Calculated properties

At the HSE06 on r2SCAN geometries level, an O atom (bonded to 1 In and 2 Zn; 2.74 Å from the defect) at interstitial H (charge -1; as H on metal; nearest metals Ga at 1.6 Å, Zn at 1.7 Å, In at 3.3 Å, Ga at 3.4 Å and In at 3.4 Å) in low-density non-crystalline InGaZnO4 (mass density 5.24 g/cm³) (remark: such values missed their lab check; a learned potential made the glass; usually not the lowest form at this charge) shows a ¹⁷O quadrupolar coupling constant C_Q of 5.31 MHz.